4H-carborundum, Cl-for-C substitution neighboring antisite Si on the C sublattice / HSE06 hybrid DFT / magnetic moment (q = +3): 0 μ_B / magnetic moment (q = +2): 1 μ_B / magnetic moment (q = +1): 0 μ_B / magnetic moment (q = 0): 1 μ_B / magnetic moment (q = -1): 0 μ_B